Computed values

Crystal; Symmetry; Theory; Enthalpy of formation [eV atom⁻¹]; observed
Cr2Rh3Ir3; P-6m2, hexagonal; DFT-r2SCAN; -0.17; -
CsRb2NpO5; Immm; DFT-r2SCAN; -2.41; -
CaRh2Si; P63/mmc, hexagonal; DFT-r2SCAN; -0.86; -
Fr4O5At; I4; r²SCAN+rVV10; -1.19; -
Ir3CuZn4; I4/mmm, tetragonal; DFT-r2SCAN; -0.21; -
ZnCr2O4; P1; r²SCAN+U; -2.21; ZnCr2O4 (Fd-3m): formation enthalpy -1554 kJ/mol (298 K)
CsPuCl4; P21/c, monoclinic; r²SCAN+rVV10; -2.43; -
Mg2Al3VS8; R-3m; DFT-r2SCAN; -1.36; -
Ag(HF2)2; Fddd, orthorhombic; r²SCAN+rVV10; -1.48; -
SmRhIn2; Cmcm; DFT-r2SCAN; -0.73; -
Cs2ReO2S2; C2/c; r²SCAN+rVV10; -1.51; -
TiZn6Al; Cmmm, orthorhombic; DFT-r2SCAN; -0.07; -
Na2AgNbS4; I-42m; DFT-r2SCAN; -1.03; -
AgZn6Ga; Amm2, orthorhombic; DFT-r2SCAN; 0.04; -
Sr3GaN3; P63/m, hexagonal; DFT-r2SCAN; -0.81; -
stannite-type Cu2FeGeS4; -; DFT-r2SCAN; -0.47; -
Rb3NbPoSe3; R3m; r²SCAN+rVV10; -1.16; -
K3NaCe3S8; R-3m; r²SCAN+rVV10; -1.82; -
FeIrPt2; Cmmm; DFT-r2SCAN; -0.17; -
C14H12CdN8S2; P-1; r²SCAN+rVV10; 0.05; -
CaFeF5; C2/c; r²SCAN+U; -3.32; -
MoCrIr2; Pmm2, orthorhombic; DFT-r2SCAN; -0.29; -
Ra2LuRuO6; Fm-3m, cubic; DFT-r2SCAN; -2.68; -
Rb2MgO2; Ibam; DFT-r2SCAN; -1.83; -